Computed values

| compound | symmetry | theory | result |
|---|---|---|---|
| Sc3RuIn | Fmmm | r2SCAN | states at the Fermi level per eV per atom of its element (Sc 3d) 0.65; states at the Fermi level per eV per atom of its element (Ru 4d) 0.18; states at the Fermi level per eV per atom of its element (In 5s) 0.028; states at the Fermi level per eV per atom of its element (In 5p) 0.28 |
| Zr2TiAuC | P4/mmm | r2SCAN | colour CIELAB (L*) 75; colour CIELAB (a*) -2; colour CIELAB (b*) -1; colour CIELAB (C*) 2 |